At the r2SCAN level, Li3Ag6Au2 (space group C2/m) shows a formation energy from the elements of -0.2 eV per atom.

At the OFR2 level, Co$_7$Cu (space group R-3m) (remark: doubtful: it includes the strain energy of another functional's geometry) shows a formation energy from the elements of 0.0 eV per atom.

According to rev-vdW-DF2, Sb$_5$As$_3$Se$_{12}$ (space group Pm) has a formation energy from the elements of -0.2 eV per atom.

According to HSE06, Ru$_4$CuAl$_5$ (space group P4/m) (remark: doubtful: it includes the strain energy of another functional's geometry) has a formation energy from the elements of -0.9 eV per atom.

At the rev-vdW-DF2 level, Ta$_5$Sn (space group Cmmm) (remark: doubtful: it includes the strain energy of another functional's geometry) shows a formation energy from the elements of 0.0 eV per atom.

According to HSE06, BaHfSe3 (space group P-1) has a formation energy from the elements of -1.8 eV per atom.

At the PET-OMat-S (machine-learned potential) level, LaScP (space group I4/mmm) shows a formation energy from the elements of -1.1 eV per atom.

According to OFR2, Ga$_6$Al$_2$P$_4$SbAs$_3$ (space group Cm) (remark: doubtful: it includes the strain energy of another functional's geometry) has a formation energy from the elements of -0.4 eV per atom.

According to vdW-DF2, Y$_4$Pt$_6$ZnPdCd$_4$ (space group Cm) (remark: doubtful: it includes the strain energy of another functional's geometry) has a formation energy from the elements of -0.8 eV per atom.

According to WC, Y$_2$NiSi$_2$ (space group C2/m) (remark: doubtful: it includes the strain energy of another functional's geometry) has a formation energy from the elements of -0.9 eV per atom.

According to SevenNet-0 (machine-learned potential), AlInGa10P8As4 (space group Cm, No. 8) has a formation energy from the elements of -0.4 eV per atom.

According to PET-OMAD-S (machine-learned potential), BaZnBiSb (space group I4/mmm) has a formation energy from the elements of -0.6 eV per atom.

According to PBEsol, MgHgTeSe (space group Pm) has a formation energy from the elements of -0.6 eV per atom.

According to PET-OMAD-S (machine-learned potential), CuSn2 (space group Fm-3m) has a formation energy from the elements of 0.0 eV per atom.

According to OFR2, Hf$_3$Ta$_4$C$_7$ (space group R-3m) (remark: doubtful: it includes the strain energy of another functional's geometry) has a formation energy from the elements of -0.9 eV per atom.

At the rVV10 level, Pd$_5$SnTe$_2$ (space group I4/mmm) shows a formation energy from the elements of -0.4 eV per atom.

According to SOGGA11, Lu6TeO12 (space group R-3) (remark: doubtful: it includes the strain energy of another functional's geometry) has a formation energy from the elements of -2.7 eV per atom.

According to MACE-MPA-0 (machine-learned potential), HfV2WN2 (space group P4mm) has a formation energy from the elements of -0.8 eV per atom.

According to PET-OMat-S (machine-learned potential), Hf$_4$GeC$_2$P (space group P-6m2) has a formation energy from the elements of -1.0 eV per atom.

According to PET-OMat-S (machine-learned potential), Zr$_2$Ru$_3$NiSi$_3$ (space group Amm2) has a formation energy from the elements of -0.7 eV per atom.

According to PBEsol, BaCuBiTe$_3$ (space group P2$_1$/m) has a formation energy from the elements of -0.7 eV per atom.

At the HSE06 level, Zr$_5$TaRu$_8$Ga$_2$ (space group P2/m) shows a formation energy from the elements of -0.9 eV per atom.

According to PBEsol, Lu4SeS3 (space group Pm-3m) has a formation energy from the elements of -1.9 eV per atom.

According to MS0, ordered Cs2Te0.5S0.5Se2 (space group Cm, No. 8) has a formation energy from the elements of -1.0 eV per atom.

According to PET-OMat-S (machine-learned potential), LaNiSi$_2$ (space group R-3m) has a formation energy from the elements of -0.8 eV per atom.

According to r2SCAN, NiZrP$_2$ (space group P4/nmm) has a formation energy from the elements of -1.0 eV per atom.

According to PBEsol, ZnCd$_5$SnO$_8$ (space group Immm) has a formation energy from the elements of -1.2 eV per atom.

According to AM05, CaMg$_5$InGa (space group C2/c) (remark: doubtful: it includes the strain energy of another functional's geometry) has a formation energy from the elements of -0.2 eV per atom.

At the LDA level, Zr3Fe2Cu (space group P4/mmm) (remark: doubtful: it includes the strain energy of another functional's geometry) shows a formation energy from the elements of -0.2 eV per atom.

At the r2SCAN-L level, LiScPdGe (space group F-43m) (remark: doubtful: it includes the strain energy of another functional's geometry) shows a formation energy from the elements of -0.7 eV per atom.

According to mBEEF, Ti$_2$Mo$_3$Si$_4$ (space group P2$_1$/c) (remark: doubtful: it includes the strain energy of another functional's geometry) has a formation energy from the elements of -0.5 eV per atom.

At the PBEsol level, CrAl (space group Imma) shows a formation energy from the elements of -0.1 eV per atom.